1. Pd diffusion along the coincidence interface of Rh(111) with O-terminated α-quartz SiO2(0001), 13:4 lattice match, 13.9° rotation, strains of -1.5% and -1.5% in SiO2: RPBE (remark: the same calculation in r2SCAN missed its lab check; an idealized interface) activation energy for diffusion along [-101] (including any defect formation energy) 2.12 eV, activation energy for diffusion along [1-21] (including any defect formation energy) 2.12 eV, activation energy difference relative to bulk diffusion, along the easiest direction -1.20 eV, difference between grain-boundary and bulk activation energies plus segregation energy (lowest-barrier direction) -1.74 eV
2. Co diffusion along the Σ17 (410)[001] symmetric tilt grain boundary in fcc Cu: RPBE (remark: the same calculation in r2SCAN missed its lab check) activation energy for diffusion along [001] (including any defect formation energy) 0.46 eV, activation energy for diffusion along [1-40] (including any defect formation energy) 1.10 eV